DFT results

When Ru substituting for Ir in IrNi2Zn4 (I4/mmm) (1 in 4) is calculated with vdW-DF-C09, the density of states within about 0.4 eV of the Fermi level is 0.365 states/eV per atom.